DFT results

When hcp Ir (+3.6% biaxial strain in the (11-20) plane, other dimensions held) is calculated with MEAM (force field) (remark: without LO-TO splitting), the highest zone-center phonon frequency is 227 cm-1. When Ta4GeSn3 (space group Cm) is calculated with DFT-r2SCAN (remark: without LO-TO splitting), the highest zone-center phonon frequency is 204 cm-1.